Calculated properties

[r2SCAN+U] RhCoNiO4 [P4122, tetragonal]: √⟨u²⟩ per Cartesian component for Ni at 0 K = 0.038 Å, √⟨u²⟩ per Cartesian component for Co at 0 K = 0.040 Å, √⟨u²⟩ per Cartesian component for Rh at 0 K = 0.030 Å, √⟨u²⟩ per Cartesian component for O at 0 K = 0.053 Å
[r²SCAN] Tl6TeO12 [R-3, rhombohedral]: √⟨u²⟩ per Cartesian component for Tl at 0 K = 0.032 Å, √⟨u²⟩ per Cartesian component for Te at 0 K = 0.029 Å, √⟨u²⟩ per Cartesian component for O at 0 K = 0.058 Å
[r2SCAN+U] langasite-type TaFe3Sr3Si2O14: √⟨u²⟩ per Cartesian component for Sr at 0 K = 0.042 Å, √⟨u²⟩ per Cartesian component for Fe at 0 K = 0.042 Å, √⟨u²⟩ per Cartesian component for Ta at 0 K = 0.031 Å, √⟨u²⟩ per Cartesian component for Si at 0 K = 0.044 Å, √⟨u²⟩ per Cartesian component for O at 0 K = 0.061 Å
[r2SCAN+rVV10] CuAu-ordered Ga2SbAs: √⟨u²⟩ per Cartesian component for Ga at 0 K = 0.044 Å, √⟨u²⟩ per Cartesian component for Sb at 0 K = 0.037 Å, √⟨u²⟩ per Cartesian component for As at 0 K = 0.041 Å
[r²SCAN] Li4O3H3Cl [P21/m, monoclinic]: √⟨u²⟩ per Cartesian component for Li at 0 K = 0.087 Å, √⟨u²⟩ per Cartesian component for O at 0 K = 0.069 Å, √⟨u²⟩ per Cartesian component for H at 0 K = 0.151 Å, √⟨u²⟩ per Cartesian component for Cl at 0 K = 0.065 Å
[r²SCAN] HfCa2O4 [Pbam, orthorhombic]: √⟨u²⟩ per Cartesian component for Ca at 0 K = 0.045 Å, √⟨u²⟩ per Cartesian component for Hf at 0 K = 0.028 Å, √⟨u²⟩ per Cartesian component for O at 0 K = 0.054 Å
[r2SCAN+rVV10] dipotassium diselenide [P-62m, hexagonal]: √⟨u²⟩ per Cartesian component for K at 0 K = 0.065 Å, √⟨u²⟩ per Cartesian component for Se at 0 K = 0.054 Å
[r²SCAN] Ca2NaIO6 [P21/c, monoclinic]: √⟨u²⟩ per Cartesian component for Na at 0 K = 0.059 Å, √⟨u²⟩ per Cartesian component for Ca at 0 K = 0.049 Å, √⟨u²⟩ per Cartesian component for I at 0 K = 0.029 Å, √⟨u²⟩ per Cartesian component for O at 0 K = 0.058 Å
[r2SCAN+U] cavoite (V3CaO7): √⟨u²⟩ per Cartesian component for Ca at 0 K = 0.048 Å, √⟨u²⟩ per Cartesian component for V at 0 K = 0.038 Å, √⟨u²⟩ per Cartesian component for O at 0 K = 0.060 Å
[r²SCAN] quadruple perovskite calcium copper titanium oxide: √⟨u²⟩ per Cartesian component for Ca at 0 K = 0.050 Å, √⟨u²⟩ per Cartesian component for Cu at 0 K = 0.039 Å, √⟨u²⟩ per Cartesian component for Ti at 0 K = 0.041 Å, √⟨u²⟩ per Cartesian component for O at 0 K = 0.053 Å
[r2SCAN+U] calcium manganese diphosphate [P-1, triclinic]: √⟨u²⟩ per Cartesian component for Ca at 0 K = 0.052 Å, √⟨u²⟩ per Cartesian component for Mn at 0 K = 0.045 Å, √⟨u²⟩ per Cartesian component for P at 0 K = 0.041 Å, √⟨u²⟩ per Cartesian component for O at 0 K = 0.059 Å
[r²SCAN] RuZnSbO6 [P42nm, tetragonal]: √⟨u²⟩ per Cartesian component for Zn at 0 K = 0.041 Å, √⟨u²⟩ per Cartesian component for Ru at 0 K = 0.029 Å, √⟨u²⟩ per Cartesian component for Sb at 0 K = 0.029 Å, √⟨u²⟩ per Cartesian component for O at 0 K = 0.054 Å